Computed values

PBEsol gives the MgCdS$_{2}$ (100) surface in P-4m2, no. 115 (film thickness 6.1 Å) a surface energy per unit area of 0.56 J m⁻².
PBEsol predicts that the cotunnite HfO$_{2}$ (010) surface (film thickness 6.6 Å) has a surface energy per unit area of 1.00 J m⁻².
MS-PBEl predicts that the ZrAl$_{2}$Si (100) surface in I4/mmm, no. 139 (film thickness 3.8 Å) has a surface energy per unit area of 1.69 J m⁻².
PBEsol predicts that the Mg$_{2}$Cd$_{3}$Se$_{2}$Te$_{3}$ (010) surface in Cm, no. 8 (film thickness 6.7 Å) has a surface energy per unit area of 0.37 J m⁻².
HSE06 predicts that the Ba$_{5}$Zn$_{4}$Ga (110) surface in P4/mmm, no. 123 (film thickness 5.6 Å) (remark: doubtful: it includes the strain energy of another functional's geometry) has a surface energy per unit area of 0.42 J m⁻².
PET-MAD-S 1.6 (machine-learned potential) gives the Hf$_{2}$PdGe$_{2}$ (100) surface in P4/mbm, no. 127 (film thickness 6.5 Å) a surface energy per unit area of 1.92 J m⁻².
optPBE-vdW predicts that the La$_{3}$Pd$_{2}$NiSn$_{3}$ (10-10) surface in P-62m, no. 189 (film thickness 6.6 Å) (remark: doubtful: it includes the strain energy of another functional's geometry) has a surface energy per unit area of 1.14 J m⁻².
PET-OMat-S (machine-learned potential) gives the Sc$_{2}$RuCo (110) surface in P4/mmm, no. 123 (film thickness 8.8 Å) a surface energy per unit area of 1.69 J m⁻².
r2SCAN predicts that the CrPdP (10-10) surface in P-62m, no. 189 (film thickness 5.5 Å) has a surface energy per unit area of 1.37 J m⁻².
r2SCAN predicts that the Si$_{2}$C (110) surface in I4$_{1}$/amd, no. 141 (film thickness 4.6 Å) (remark: doubtful: the reference from which the result counts may be unsound) has a surface energy per unit area of 2.29 J m⁻².
PET-OMAD-S (machine-learned potential) predicts that the Ta$_{2}$PtPd$_{4}$ (100) surface in C2/m, no. 12 (film thickness 8.9 Å) has a surface energy per unit area of 2.25 J m⁻².
HISS gives the Ca$_{3}$Pd$_{2}$Ag (110) surface in P4/mmm, no. 123 (film thickness 10.0 Å) (remark: doubtful: it includes the strain energy of another functional's geometry) a surface energy per unit area of 0.63 J m⁻².